DFT results

Pb2FeWO6 in Fm-3m, on the lattice of Ba2FeWO6 by v2-sregTM => DOS near EF (about ±0.2 eV) 0.275 states/eV per atom, spin polarisation in the vicinity of the Fermi level -100 %, largest local magnetic moment (spin contribution) 3.752 μB